## SrAcPt2P2 (P2_1)
r2SCAN results
density: 9.49 g/cm³
energy above competing phases: 51 meV/atom
cohesive energy: 5.23 eV/atom
states at Fermi level: 0.53 per eV per atom

## BaZn2GeSi (I4mm)
r2SCAN results
density: 5.84 g/cm³
energy above competing phases: 2 meV/atom
cohesive energy: 3.10 eV/atom
states at Fermi level: 0.16 per eV per atom